Computed values

Crystal	System	Method	Remark	in-plane surface stress τ in the direction of the 5.11 Å cell vector (positive in tension) [N/m]	in-plane surface stress normal to the 5.11 Å lattice vector (positive = tensile) [N/m]	Unsigned shear surface stress along the cell's 5.11 Å side [N/m]
free-standing (001) slab of monoclinic (P21/c) Hf0.5Zr0.5O2 with 6 cation layers	Hf and Zr in alternate planes, with 2 H2O taken up on each face per 27 Å² cell	r2SCAN+rVV10	not checked against measurements	0.06	1.30	0.57